At the the Bethe-Salpeter equation (on r²SCAN's bands, from HSE06's gap) level, RbLuS2 (space group R-3m) (gap: HSE06) shows an optical gap (first bright exciton, based on the HSE06 fundamental gap) of 3.63 eV.